CdTe by Stillinger-Weber (force field) => longitudinal speed of sound in a polycrystal 3.435 km/s, transverse speed of sound in a polycrystal 1.843 km/s, elastic Debye temperature 189.2 K [experiment: longitudinal speed of sound = 3.4 km/s (zincblende, 300 K), transverse speed of sound = 1.7 km/s (zincblende, 300 K), Debye temperature = 160 K (calorimetric, limit T to 0 K)]
YTaN₂O in Ima2 by GGA-PBEsol => longitudinal speed of sound in a polycrystal 6.574 km/s, transverse speed of sound in a polycrystal 3.548 km/s, elastic Debye temperature 511.7 K
LaVMnP2 in I-4m2 by r²SCAN (remark: doubtful) => longitudinal speed of sound in a polycrystal 5.178 km/s, transverse speed of sound in a polycrystal 2.882 km/s, elastic Debye temperature 362.6 K
Sr3MnO in Pm-3m by PET-OMat-S (machine-learned potential) => longitudinal speed of sound in a polycrystal 3.769 km/s, transverse speed of sound in a polycrystal 2.129 km/s, elastic Debye temperature 228.3 K